DFT results

With r2SCAN molecular dynamics, we obtain for the recoil ejection of SiH from the surface of Si0.5Ge0.5(100)-2×1 passivated with one hydrogen atom per dimer atom (kick along the outward normal to the group SiH as a whole, which has 2 Si-Ge and 1 Si-Si bonds to the surface and whose Si lies 1.50 Å below the highest atom, 1.22 nm² cell at 0 K) (remark: not checked against measurements) a residual outward E_trans of escaped SiH (est., E_recoil = 8.925 eV) of 0.27 eV, a residual outward E_trans of escaped SiH (est., E_recoil = 9.195 eV) of 0.95 eV and a residual outward E_trans of escaped SiH (est., E_recoil = 9.761 eV) of 1.66 eV.